Computed values

HSE06-D3(BJ)//r²SCAN+rVV10 run on LaF3 (0001), ligand transfer F* + TiCl4 → Cl* + TiFCl3, which hands Cl to a top La atom (originally bonded to 9 F; already with 2 Cl in place of as many F), 1.33 nm² cell (remark: r2SCAN+rVV10 missed its lab check on barriers; a higher saddle may lie on the way; other bonds change too) finished: activation barrier (from the adsorbed state) = 0.26 eV, transition-state energy (relative to the separated reactants) = -1.15 eV, reverse barrier (from the adsorbed products) = 0.67 eV, overall barrier (largest rise from any state to a later one, desorption included) = 1.48 eV
r²SCAN on HSE06 geometries run on cubic boron nitride (F-43m), point defect Ti(B), charge -1, spin 1, about Td symmetry, nucleus: N with 4 B at 1.53 to 1.57 Å, 4.0 Å from the atom with the most spin, mean of 12 alike finished: quadrupole coupling eQVzz/h of ¹⁴N = -0.53 MHz, net spin on the atom (in its Voronoi cell) = 0.003 electrons
RPBE ΔSCF on r²SCAN+rVV10 geometries run on bare (110)-oriented molybdenum surface, O atom (bonded to H and C, and to 2 Mo of the surface) of intact adsorbed tBuOH, coverage 0.89 per nm² (remark: its lab check passed, but had no case like this) finished: core-level O 1s binding energy (from the Fermi level, calibrated to one measured line) = 533.37 eV
ωB97M-V/SMD//B3LYP-D4 run on the first intermediate in the aqueous cleavage of the Si-Ge bond of Si(GeH3)(OH)2-GeH3 (a cluster model of SiGe) by F⁻, 1 further explicit water, etchant at 1 mol/L, associative path; at this point: adduct finished: Si-Ge Wiberg bond order (bond to the leaving group) = 0.83, intrinsic atomic orbital charge on the central Si = 1.35 e, intrinsic atomic orbital charge on the leaving Ge = 0.08 e, Si-F Wiberg bond order (new bond) = 0.43
ωB97X-D3(BJ) run on vapor-phase ligand metathesis of NbHCl4 with AlH3 giving NbH2Cl3 and AlH2Cl finished: reaction entropy at 298 K and 1 bar = 29.7 J/(mol K), zero-point contribution to the reaction enthalpy = 2.1 kJ/mol
r²SCAN molecular dynamics run on Sb2Te3, recoiling Sb atom, tetradymite structure, bonded to 6 Te, 140-atom cell at 0 K, at r2SCAN+rVV10's lattice, kicked along [-0.49 -0.51 1 -0.26], 24° from pointing at a bonded neighbour, on a line that passes 1.3 Å from the Te atom 2.9 Å ahead (remark: not checked against measurements; there may be one vacancy fewer) finished: threshold displacement energy (for a Frenkel pair, not necessarily of the struck atom) = 12.5 eV
r²SCAN-D4//ωB97X-D3(BJ) run on Ir(hfac)(CO) + CH3OH → IrH(CH3O)(hfac)(CO) (gas phase, oxidative addition), hfac: hexafluoroacetylacetonate (remark: the same calculation in ωB97M-V missed its lab check on transition metals' reaction enthalpies) finished: reaction enthalpy at 298 K = -146.8 kJ/mol
ωB97M-V//ωB97X-D3(BJ) run on gas-phase ion-pair formation e⁻ + PdCl2(cod) → PdCl2⁻ + cod⁺ + e⁻, cod: 1,5-cyclooctadiene (remark: not checked against measurements) finished: thermochemical threshold energy at 0 K = 6.96 eV
LAK on r²SCAN geometries run on amorphous Ga2O3, Ga atom (bonded to 5 O at 1.86 to 1.97 Å), defect-free, quenched sample 7 (remark: such values missed their lab check; a learned potential made the glass) finished: quadrupole coupling C_Q of ⁷¹Ga = 15.6 MHz
r2SCAN meta-GGA run on GaAs (F-43m) with Tl on 1.56% of the Ga sites (3.4×10²⁰ cm⁻³), periodic array of neutral dopants, at the undoped r2SCAN lattice, no spin-orbit coupling (remark: not checked against measurements) finished: dopant scattering potential for electrons (rms matrix element times cell volume, between states 0.96 Å⁻¹ apart and 0.43 eV from the band edge) = 12 eV Å³
RPBE on rescaled rev-vdW-DF2 geometries run on one In atom filling a single Si vacancy 5.0 Å beneath the Ni/Si-terminated (010) facet of NiSi, axes b < a < c (remark: the same calculation in rev-vdW-DF2 missed its lab check on pure metals) finished: substitution energy (In taken from gaseous InH3 minus 3/2 H2, Si returned to solid Si) = -0.24 eV
r2SCAN meta-GGA run on Ru (P63/mmc), ordered alloy with Se on 1 of 16 Ru sites, neutral Ru15Se cell of symmetry Pm, in tension along [0001], other stresses relaxed (remark: run without spin, though a magnetic state lies lower at the highest stress; the cell distorts with no load, and only one orientation of that was followed) finished: distance between the Ru-Ru neighbours that the load stretches most (at 0% tensile strain) = 2.787 Å, distance between the Ru-Ru neighbours that the load stretches most (at 1% tensile strain) = 2.818 Å, distance between the Ru-Ru neighbours that the load stretches most (at 2.5% tensile strain) = 2.864 Å, distance between the Ru-Ru neighbours that the load stretches most (at 5% tensile strain) = 2.942 Å, distance between the Ru-Ru neighbours that the load stretches most (at 7.5% tensile strain) = 3.030 Å, distance between the Ru-Ru neighbours that the load stretches most (at 8.8% tensile strain) = 3.077 Å